YNiP2 in I-4m2 / GGA-PBEsol / volume 16 Å³ per atom
tetragonal Pt3Rh in P4/mmm, #123 / SCAN+rVV10 / density of states within about 0.2 eV of the Fermi level 1.607 states/eV per atom / mean Fermi velocity 3.771 10⁵ m/s / energy relative to the Pm-3m structure 3.78 meV/atom